Calculated properties

According to scalar-relativistic r²SCAN, the Rb + Ru system (two neutral atoms in free space) (lowest electronic state obtained, classical binary collision, repulsive part of the potential only, ruthenium on rubidium at rest, incident energy in the lab frame) (remark: not checked against measurements) has a nuclear stopping cross section (at 218 eV) of 506 eV Å², a nuclear stopping cross section (at 655 eV) of 981 eV Å², a nuclear stopping cross section (at 2183 eV) of 1820 eV Å² and a nuclear stopping cross section (at 6548 eV) of 2840 eV Å².
At the scalar-relativistic r²SCAN level, an isolated pair of neutral Ti and Cd atoms (lowest electronic state found, classical scattering by the repulsive part of the potential, Cd striking Ti at rest, by laboratory energy) (remark: not checked against measurements) shows a nuclear stopping cross section (at 335 eV) of 601 eV Å², a nuclear stopping cross section (at 1005 eV) of 1090 eV Å², a nuclear stopping cross section (at 3348 eV) of 1960 eV Å² and a nuclear stopping cross section (at 10045 eV) of 3020 eV Å².
At the scalar-relativistic r²SCAN level, the Mg + Rh system (two neutral atoms in free space) (lowest electronic state obtained, classical binary collision, repulsive part of the potential only, rhodium on magnesium at rest, incident energy in the lab frame) (remark: not checked against measurements) shows a nuclear stopping cross section (at 523 eV) of 566 eV Å², a nuclear stopping cross section (at 1570 eV) of 1020 eV Å², a nuclear stopping cross section (at 5234 eV) of 1680 eV Å² and a nuclear stopping cross section (at 15702 eV) of 2400 eV Å².
At the scalar-relativistic r²SCAN level, the Sb + Pb system (two neutral atoms in free space) (lowest electronic state obtained, classical binary collision, repulsive part of the potential only, antimony on lead at rest, incident energy in the lab frame) (remark: not checked against measurements) shows a nuclear stopping cross section (at 159 eV) of 443 eV Å², a nuclear stopping cross section (at 476 eV) of 882 eV Å², a nuclear stopping cross section (at 1588 eV) of 1720 eV Å² and a nuclear stopping cross section (at 4763 eV) of 2880 eV Å².
At the scalar-relativistic r²SCAN level, the Ti + Pt system (two neutral atoms in free space) (lowest electronic state obtained, classical binary collision, repulsive part of the potential only, titanium on platinum at rest, incident energy in the lab frame) (remark: not checked against measurements) shows a nuclear stopping cross section (at 125 eV) of 162 eV Å², a nuclear stopping cross section (at 374 eV) of 318 eV Å², a nuclear stopping cross section (at 1245 eV) of 609 eV Å² and a nuclear stopping cross section (at 3736 eV) of 986 eV Å².
According to scalar-relativistic r²SCAN, an isolated pair of neutral O and I atoms (lowest electronic state found, classical scattering by the repulsive part of the potential, O striking I at rest, by laboratory energy) (remark: not checked against measurements) has a nuclear stopping cross section (at 113 eV) of 71.1 eV Å², a nuclear stopping cross section (at 338 eV) of 128 eV Å², a nuclear stopping cross section (at 1126 eV) of 206 eV Å² and a nuclear stopping cross section (at 3378 eV) of 282 eV Å².
According to scalar-relativistic r²SCAN, an isolated pair of neutral Cs and Ta atoms (lowest electronic state found, classical scattering by the repulsive part of the potential, Ta striking Cs at rest, by laboratory energy) (remark: not checked against measurements) has a nuclear stopping cross section (at 236 eV) of 686 eV Å², a nuclear stopping cross section (at 708 eV) of 1310 eV Å², a nuclear stopping cross section (at 2361 eV) of 2480 eV Å² and a nuclear stopping cross section (at 7084 eV) of 4170 eV Å².
At the scalar-relativistic r²SCAN level, an isolated pair of neutral Mg and Au atoms (lowest electronic state found, classical scattering by the repulsive part of the potential, Au striking Mg at rest, by laboratory energy) (remark: not checked against measurements) shows a nuclear stopping cross section (at 910 eV) of 700 eV Å², a nuclear stopping cross section (at 2731 eV) of 1270 eV Å², a nuclear stopping cross section (at 9104 eV) of 2190 eV Å² and a nuclear stopping cross section (at 27312 eV) of 3290 eV Å².
According to scalar-relativistic r²SCAN, the Cr + Fe system (two neutral atoms in free space) (lowest electronic state obtained, classical binary collision, repulsive part of the potential only, chromium on iron at rest, incident energy in the lab frame) (remark: not checked against measurements) has a nuclear stopping cross section (at 193 eV) of 273 eV Å², a nuclear stopping cross section (at 579 eV) of 518 eV Å², a nuclear stopping cross section (at 1931 eV) of 959 eV Å² and a nuclear stopping cross section (at 5793 eV) of 1510 eV Å².
According to scalar-relativistic r²SCAN, the Pd + Pt system (two neutral atoms in free space) (lowest electronic state obtained, classical binary collision, repulsive part of the potential only, platinum on palladium at rest, incident energy in the lab frame) (remark: not checked against measurements) has a nuclear stopping cross section (at 283 eV) of 676 eV Å², a nuclear stopping cross section (at 850 eV) of 1350 eV Å², a nuclear stopping cross section (at 2833 eV) of 2650 eV Å² and a nuclear stopping cross section (at 8499 eV) of 4530 eV Å².
According to scalar-relativistic r²SCAN, a free pair of neutral cadmium atoms (lowest electronic state found, classical scattering by the repulsive part of the potential, Cd striking Cd at rest, by laboratory energy) (remark: not checked against measurements) has a nuclear stopping cross section (at 200 eV) of 545 eV Å², a nuclear stopping cross section (at 600 eV) of 1050 eV Å², a nuclear stopping cross section (at 2000 eV) of 1940 eV Å² and a nuclear stopping cross section (at 6000 eV) of 3200 eV Å².
At the scalar-relativistic r²SCAN level, the Os + Au system (two neutral atoms in free space) (lowest electronic state obtained, classical binary collision, repulsive part of the potential only, osmium on gold at rest, incident energy in the lab frame) (remark: not checked against measurements) shows a nuclear stopping cross section (at 197 eV) of 545 eV Å², a nuclear stopping cross section (at 590 eV) of 1100 eV Å², a nuclear stopping cross section (at 1966 eV) of 2220 eV Å² and a nuclear stopping cross section (at 5897 eV) of 3910 eV Å².
According to scalar-relativistic r²SCAN, the Si + K system (two neutral atoms in free space) (lowest electronic state obtained, classical binary collision, repulsive part of the potential only, silicon on potassium at rest, incident energy in the lab frame) (remark: not checked against measurements) has a nuclear stopping cross section (at 172 eV) of 284 eV Å², a nuclear stopping cross section (at 515 eV) of 457 eV Å², a nuclear stopping cross section (at 1718 eV) of 653 eV Å² and a nuclear stopping cross section (at 5155 eV) of 838 eV Å².
According to scalar-relativistic r²SCAN, the P + La system (two neutral atoms in free space) (lowest electronic state obtained, classical binary collision, repulsive part of the potential only, phosphorus on lanthanum at rest, incident energy in the lab frame) (remark: not checked against measurements) has a nuclear stopping cross section (at 122 eV) of 167 eV Å², a nuclear stopping cross section (at 367 eV) of 295 eV Å², a nuclear stopping cross section (at 1223 eV) of 480 eV Å² and a nuclear stopping cross section (at 3669 eV) of 692 eV Å².
At the scalar-relativistic r²SCAN level, the Y + Rh system (two neutral atoms in free space) (lowest electronic state obtained, classical binary collision, repulsive part of the potential only, yttrium on rhodium at rest, incident energy in the lab frame) (remark: not checked against measurements) shows a nuclear stopping cross section (at 186 eV) of 412 eV Å², a nuclear stopping cross section (at 559 eV) of 832 eV Å², a nuclear stopping cross section (at 1864 eV) of 1610 eV Å² and a nuclear stopping cross section (at 5592 eV) of 2540 eV Å².
According to scalar-relativistic r²SCAN, the Pd + Ta system (two neutral atoms in free space) (lowest electronic state obtained, classical binary collision, repulsive part of the potential only, tantalum on palladium at rest, incident energy in the lab frame) (remark: not checked against measurements) has a nuclear stopping cross section (at 270 eV) of 610 eV Å², a nuclear stopping cross section (at 810 eV) of 1230 eV Å², a nuclear stopping cross section (at 2700 eV) of 2460 eV Å² and a nuclear stopping cross section (at 8101 eV) of 4180 eV Å².
At the scalar-relativistic r²SCAN level, the Be + Pt system (two neutral atoms in free space) (lowest electronic state obtained, classical binary collision, repulsive part of the potential only, beryllium on platinum at rest, incident energy in the lab frame) (remark: not checked against measurements) shows a nuclear stopping cross section (at 105 eV) of 21.2 eV Å², a nuclear stopping cross section (at 314 eV) of 36.3 eV Å², a nuclear stopping cross section (at 1046 eV) of 56.9 eV Å² and a nuclear stopping cross section (at 3139 eV) of 75.7 eV Å².
According to scalar-relativistic r²SCAN, the Rh + Au system (two neutral atoms in free space) (lowest electronic state obtained, classical binary collision, repulsive part of the potential only, gold on rhodium at rest, incident energy in the lab frame) (remark: not checked against measurements) has a nuclear stopping cross section (at 291 eV) of 696 eV Å², a nuclear stopping cross section (at 874 eV) of 1380 eV Å², a nuclear stopping cross section (at 2914 eV) of 2700 eV Å² and a nuclear stopping cross section (at 8742 eV) of 4600 eV Å².
At the scalar-relativistic r²SCAN level, the Ge + W system (two neutral atoms in free space) (lowest electronic state obtained, classical binary collision, repulsive part of the potential only, germanium on tungsten at rest, incident energy in the lab frame) (remark: not checked against measurements) shows a nuclear stopping cross section (at 140 eV) of 260 eV Å², a nuclear stopping cross section (at 419 eV) of 499 eV Å², a nuclear stopping cross section (at 1395 eV) of 943 eV Å² and a nuclear stopping cross section (at 4185 eV) of 1590 eV Å².
At the scalar-relativistic r²SCAN level, the H + Xe system (two neutral atoms in free space) (lowest electronic state obtained, classical binary collision, repulsive part of the potential only, hydrogen on xenon at rest, incident energy in the lab frame) (remark: not checked against measurements) shows a nuclear stopping cross section (at 101 eV) of 2.04 eV Å², a nuclear stopping cross section (at 302 eV) of 2.73 eV Å², a nuclear stopping cross section (at 1008 eV) of 3.30 eV Å² and a nuclear stopping cross section (at 3023 eV) of 3.19 eV Å².
At the scalar-relativistic r²SCAN level, the Si + Ti system (two neutral atoms in free space) (lowest electronic state obtained, classical binary collision, repulsive part of the potential only, silicon on titanium at rest, incident energy in the lab frame) (remark: not checked against measurements) shows a nuclear stopping cross section (at 159 eV) of 233 eV Å², a nuclear stopping cross section (at 476 eV) of 406 eV Å², a nuclear stopping cross section (at 1587 eV) of 597 eV Å² and a nuclear stopping cross section (at 4760 eV) of 796 eV Å².
At the scalar-relativistic r²SCAN level, an isolated pair of neutral K and Rh atoms (lowest electronic state found, classical scattering by the repulsive part of the potential, Rh striking K at rest, by laboratory energy) (remark: not checked against measurements) shows a nuclear stopping cross section (at 363 eV) of 551 eV Å², a nuclear stopping cross section (at 1090 eV) of 1040 eV Å², a nuclear stopping cross section (at 3632 eV) of 1900 eV Å² and a nuclear stopping cross section (at 10896 eV) of 2810 eV Å².
At the scalar-relativistic r²SCAN level, the Cu + Nb system (two neutral atoms in free space) (lowest electronic state obtained, classical binary collision, repulsive part of the potential only, niobium on copper at rest, incident energy in the lab frame) (remark: not checked against measurements) shows a nuclear stopping cross section (at 246 eV) of 456 eV Å², a nuclear stopping cross section (at 739 eV) of 866 eV Å², a nuclear stopping cross section (at 2462 eV) of 1640 eV Å² and a nuclear stopping cross section (at 7386 eV) of 2640 eV Å².
According to scalar-relativistic r²SCAN, an isolated pair of neutral Cr and Y atoms (lowest electronic state found, classical scattering by the repulsive part of the potential, Cr striking Y at rest, by laboratory energy) (remark: not checked against measurements) has a nuclear stopping cross section (at 158 eV) of 278 eV Å², a nuclear stopping cross section (at 475 eV) of 529 eV Å², a nuclear stopping cross section (at 1585 eV) of 974 eV Å² and a nuclear stopping cross section (at 4755 eV) of 1470 eV Å².